Computed values

With BLYP, we obtain for a neutral Hg-on-Cu antisite defect in triclinic CuHgF<sub>5</sub> (P-1) (28-atom supercell) (remark: doubtful: the moment doesn't fit the electron count, so bands are partly filled on this k-mesh) a net μ<sub>spin</sub> per cell of 1.743 μB and a maximum local spin moment of 0.810 μB.
With PET-MAD-S 1.6 (machine-learned potential), we obtain for a neutral Nb self-interstitial in monoclinic Ti<sub>4</sub>NbAl<sub>5</sub> (Cm) (relative to the pure elements, supercell of 30 atoms) (remark: doubtful: a label or description may not fit the structure that was computed) a formation enthalpy of 2.08 eV.
With r2SCAN, we obtain for a neutral Sb vacancy in B4P2AsSb (R3m) (72-atom cell) an average outward displacement of the defect's nearest neighbors of -0.335 Å and a largest displacement magnitude among host-lattice atoms of 0.691 Å.
With r2SCAN+rVV10, we obtain for the (010) face of double perovskite Sc<sub>2</sub>MnNiO<sub>6</sub> (film 5.3 angstroms in thickness) (remark: not the ground state) an electron affinity of 4.30 eV.